DFT results

formula	symmetry	system	theory	remark	result
reactant-side complex (gas-phase protolysis, CuI + N2H4 → Cu(NH2NH) + HI)	-	spin-zero state	ωB97X-D3(BJ)	-	Cu-I internuclear distance for the bond broken in going from reactants to products 2.38 Å; Mayer bond order of the reaction's scissile Cu–I bond 1.03; H-N internuclear distance for the bond broken in going from reactants to products 1.01 Å; Mayer bond order of the reaction's scissile H–N bond 0.99; r_Cu–N (bond formed during the reaction) 1.98 Å; Mayer bond index of the Cu-N bond that the reaction creates 0.51
the Al adatom on Al-terminated C2/m CuAl(11-1)	-	top atoms shifted to the lowest form found in the cut's own cell, cell with β = 125°	RPBE	not checked against measurements; its lowest form is Al vacancy plus 2 × Al adatom; a lower form of the defect may exist; this form of the face wouldn't be stable in equilibrium	E_f,eff (300 °C, stoichiometric bulk reference) -0.19 eV
shorted FeCAP made of (001)-oriented Pca21 Hf0.5Zr0.5O2 and (111)-oriented, titanium-terminated TiN electrodes	-	8 cation planes thick, ordered alloy, rock-salt TiN strained to fit the film, abrupt single-domain model, polarization counted from cubic fluorite, planes counted from the interface that the polarization points away from	r2SCAN+rVV10	not checked against measurements; the film became distorted at an interface	average Bader charge of the cations in cation plane 1 2.19 e; average Bader charge of the cations in cation plane 2 2.67 e; average Bader charge of the cations in cation plane 3 2.67 e; average Bader charge of the cations in cation plane 4 2.67 e; average Bader charge of the cations in cation plane 5 2.67 e; average Bader charge of the cations in cation plane 6 2.63 e
4H-SiC	-	pair made of F replacing C and interstitial F, 4H polytype, charge +1, spin 1/2, on the quasi-cubic site of C, about C1 symmetry, nucleus: Si with 1 F at 1.76 Å and 3 C at 1.83 to 1.85 Å, 3.51 Å from the atom with the most spin	DD-PBE0 on HSE06 geometries	probably depends on the cell's size; the isotropic part lacks core polarization	isotropic ²⁹Si hyperfine parameter A_iso -12.5 MHz; axial component b of the ²⁹Si hyperfine tensor (A∥ = a + 2b) -7.87 MHz
layered hexagonal (held flat) Al0.67Sc0.33N with Si on 18.8% of the cation sites and compensating vacancies on 6.25% of the cation sites	-	stress-free, one quasi-random Al20Sc16Si9N48 cell	r2SCAN+rVV10	not checked against measurements	total energy relative to the wurtzite structure 115.0 meV per formula unit
Zn2SnO4	P4122	Au replacing Zn, 4c Wyckoff site, 4 O neighbors, mean distance 1.99 Å	r2SCAN meta-GGA	-	net atomic charge of Au from Bader analysis, defect charge state +2 1.15 e; net atomic charge of Au from Bader analysis, defect charge state +1 1.06 e; net atomic charge of Au from Bader analysis, defect charge state 0 0.87 e; net atomic charge of Au from Bader analysis, defect charge state -1 0.49 e
β-Si3N4(0001) with 6.0 NH2 and 6.0 NH per nm²	-	C atom (in C3H9Si; bonded to 3 H and Si; one of 3 alike) of the adsorbed product of the step N-H* + SiMe3Cl → N-SiMe3* + HCl, coverage 0.67 per nm²	PBEsol ΔSCF on r2SCAN+rVV10 geometries	not checked against measurements; the product may have lower forms	C 1s core-level shift with respect to C bound to 3 H and Si in gaseous trimethylchlorosilane -1.73 eV
interstitial H near the interface of SiO2 on Si(110)	-	0.2 Å into the Si from interface 1, bonded to 1 Si at charge +1, bonded to 1 Si at charge -1	HISS	one site in one model; a metastable level in HSE06; its depth differs with its charge; the same calculation in HSE06 missed its lab check	ε(0/-1) − E_VBM, Si 0.94 eV
Mg-substituted m-phase Hf0.5Zr0.5O2 (P21/c) with a Mg cation fraction of 3.12% and a compensating O-vacancy fraction of 1.56%	-	0% biaxial strain relative to the polar phase's (111) plane, lowest-energy orientation for this phase, one Zr16Hf15MgO63 SQS cell	HSE06 on r2SCAN+rVV10 geometries	not checked against measurements; the monoclinic phase is strongly distorted	energy above the polar Pca2_1 film 15.8 meV per formula unit
SiH4 on the Si-terminated C49-TiSi2(021) surface (a < c < b)	-	-	detailed balance with unit sticking on r2SCAN+rVV10//rev-vdW-DF2	the same calculation in rev-vdW-DF2 missed its lab check on binding energies	log10 k_des(200 °C) in s⁻¹ 13.2; log10 k_des(300 °C) in s⁻¹ 13.4; log10 k_des(400 °C) in s⁻¹ 13.6
wurtzite AlN	P63mc	C replacing N, charge +1, spin 1, about C1 symmetry, nucleus: Al with 3 N at 1.86 to 1.89 Å and 1 C at 1.97 Å, 1.97 Å from the atom with the most spin	r2SCAN on HSE06 geometries	the isotropic part lacks core polarization	²⁷Al isotropic hyperfine coupling constant -24.1 MHz; axial hyperfine coupling constant b of ²⁷Al with A∥ = a + 2b 0.86 MHz
gas-phase reaction CO → C + O	-	-	PBE0-D3(BJ)	not checked against measurements	reaction enthalpy ΔrH at T = 298 K 1059.1 kJ mol⁻¹; reaction entropy at 298 K and 1 bar 122 J/(mol K)
Al3Li	Pm-3m	interstitial Li, Li-Li dumbbell on Li's site, oriented about ⟨001⟩	r2SCAN + dilute-defect thermodynamics with r2SCAN vibrations	not checked against measurements	lg cd at thermal equilibrium, 400 °C, stoichiometric material, cd per lattice site -14.2; log10 of the equilibrium defect concentration per lattice site at 400 °C with 0.2 at.% excess Al -14.3; log10 of the equilibrium defect concentration per lattice site at 400 °C with 0.2 at.% excess Li -14.2
Si(100)-(2×1), with one F on each dimer atom	-	etch step F2(g) → F (on a further Si) + F (on its neighbour Si and the site's own Ge), with the surface's Si-Ge (the named bond) parted (the first reaction of F2 near the Ge-Si back bond of (*Si)2(*SiF)GeF; Ge in place of the reacting Si atom), 1.18 nm² cell	HSE06-D3(BJ)//r2SCAN+rVV10	not checked against measurements	E_ads before reaction (negative = bound) 0.02 eV; energy of the product relative to the separated reactants -5.29 eV
InGaZnO4	P2/m	pair made of a vacant Ga site and a vacant O site, ordered-cation cell, O site, neighbours 2 Ga + 2 Zn, d_avg = 2.03 Å, M = 1 μB (q = +2), M = 2 μB (q = +1), metastable at q = +1	r2SCAN meta-GGA	one charge is never the lowest (negative U); a lower electronic state was found; one charge would lose its carrier to a band; from an extrapolated curve; such values missed their lab check	relaxation energy in charge state +1, from the equilibrium geometry of charge state +2 0.88 eV; HR factor, q = +1, starting at the q = +2 geometry 42
Si-Cl bond cleavage in SiH(SiH3)2-Cl (cluster model of halogen-etched Si) by aqueous OH⁻	-	3 extra explicit H2O, [etchant] = 1 M, direct route, no adduct	DLPNO-CCSD(T)/CBS//B3LYP-D4 plus ωB97M-V/SMD solvation	this method missed its lab check; rough, as its top isn't a saddle	Gibbs free energy of activation ΔG‡ at 25 °C for the greatest climb from the reactants or any previously reached minimum 43.8 kJ mol⁻¹; base-10 logarithm of the per-bond Eyring rate in s⁻¹ at 25 °C and an etchant concentration of 1 mol L⁻¹ 5.1